Calculated properties

Pb2SSe in P3m1, (11-20) surface, 5.0 Å film | HSE06@PBE | ionization energy 4.9 eV